When NaCl3 (sodium trichloride) (space group Pnma, No. 62) is calculated with HSE06 hybrid DFT, the computed bandgap energy is 3.96 eV.

When C28H26N4NiS4 (space group P-1, No. 2) is calculated with HSE06 hybrid DFT, the computed bandgap energy is 3.47 eV.

When Ag2CrGdO4 (space group P-3m1, No. 164) is calculated with HSE06 hybrid DFT, the computed bandgap energy is 3.06 eV.

When Bi3SbSn3 (space group P-1, No. 2) is calculated with HSE06 hybrid DFT, the computed bandgap energy is 0.00 eV.

When CsTlHgCl6 (space group P312) is calculated with HSE06 hybrid DFT, the computed bandgap energy is 3.37 eV.

When AgCl8K4Rb3 (space group C2/m, No. 12) is calculated with r2SCAN+rVV10, the computed bandgap energy is 3.73 eV.

We ran r2SCAN meta-GGA on Ta6MoMn5 (space group Cmmm) and found that its computed bandgap energy is 0.00 eV.

We ran HSE06 hybrid DFT on I4TlY (space group C2/m, No. 12) and found that its computed bandgap energy is 2.46 eV.

When AgF6V (space group R-3, No. 148) is calculated with HSE06 hybrid DFT, the computed bandgap energy is 2.21 eV.

When AsEuIO2 (space group P2_1/m, No. 11) is calculated with r2SCAN meta-GGA, the computed bandgap energy is 0.49 eV.

When CeN5PPu2 (space group I4/mcm, No. 140) is calculated with HSE06 hybrid DFT, the computed bandgap energy is 0.59 eV.

We ran r2SCAN meta-GGA on Ca12MgAg5 (space group Immm) and found that its computed bandgap energy is 0.00 eV.

We ran HSE06 hybrid DFT on Cl3FFeTl2 (space group Immm, No. 71) and found that its computed bandgap energy is 2.75 eV.

We ran HSE06 hybrid DFT on I3La3Pb (space group I4_132, No. 214) and found that its computed bandgap energy is 0.00 eV.

We ran HSE06 hybrid DFT on ZrTa2N4 (space group Cmcm) and found that its computed bandgap energy is 0.00 eV.

We ran HSE06 hybrid DFT on CoK2O4Pb (space group I-4, No. 82) and found that its computed bandgap energy is 1.13 eV.